MACE-MPA-0 (machine-learned potential) gives orthorhombic ZrTiSeS$_{3}$ [Amm2, orthorhombic] an energy of formation of -1.23 eV/atom. HSE03 gives CaSn3Se4 [Pm-3m] a calculated band gap of 0.00 eV.